DFT (r2SCAN) gives PtTe (R3̄m) a N(E) within ~0.2 eV of EF of 0.440 states/eV per atom and a Fermi velocity averaged over the Fermi surface of 8.418 10⁵ m/s. r²SCAN+SOC predicts that hexagonal close-packed Ru (0001) (6.4 Å thick) has a N(E) within ~0.2 eV of EF of 0.866 states/eV per atom. DFT-PBE gives E-phase TiNiSi (001) (7.0 Å thick) a N(E) within ~0.2 eV of EF of 1.032 states/eV per atom. DFT-PBE predicts that AgFeAs (001) (P4/nmm) (12.0 Å thick) (remark: doubtful) has a N(E) within ~0.2 eV of EF of 0.490 states/eV per atom. DFT-PBE gives TaNi3 (Pmmn) a N(E) within ~0.2 eV of EF of 0.627 states/eV per atom. rev-vdW-DF2 gives Li₂Mg₄CoAu (R3̄m) a N(E) within ~0.2 eV of EF of 0.526 states/eV per atom. DFT-PBEsol gives WC-type MoN (112̄0) (P6̄m2) (8.6 Å thick) a N(E) within ~0.2 eV of EF of 0.632 states/eV per atom. DFT (LDA) predicts that HfMoP₂ (010) (Imm2) (8.6 Å thick) has a N(E) within ~0.2 eV of EF of 0.566 states/eV per atom. DFT-PBE predicts that beta-LiAl (110) (Fd3̄m) (4.5 Å thick) (remark: doubtful) has a N(E) within ~0.2 eV of EF of 0.325 states/eV per atom. PBE+SOC gives TiTe₂ (R3m) (remark: doubtful) a N(E) within ~0.2 eV of EF of 0.602 states/eV per atom. DFT-PBEsol predicts that In₂BP₂As (100) (I4̄m2) (7.6 Å thick) has a N(E) within ~0.2 eV of EF of 0.196 states/eV per atom. DFT (LDA) predicts that a two-dimensional crystal of TiVS₄ (P2/m) (2 layers thick) has a N(E) within ~0.2 eV of EF of 0.589 states/eV per atom. DFT-PBEsol predicts that TiGeSi (100) (Fdd2) (4.9 Å thick) has a N(E) within ~0.2 eV of EF of 0.476 states/eV per atom. PBE+D3(BJ) gives a sheet of LuTaS2Se2 (Pm) (1 layer) a N(E) within ~0.2 eV of EF of 0.129 states/eV per atom. DFT (LDA) gives TiAg (100) (P4/nmm) (5.7 Å thick) a N(E) within ~0.2 eV of EF of 1.097 states/eV per atom. optB86b-vdW predicts that a film with its surfaces parallel to the (001) planes of MoSi₂ (~8 Å thick, outermost Si replaced by As) has a N(E) within ~0.2 eV of EF of 0.685 states/eV per atom.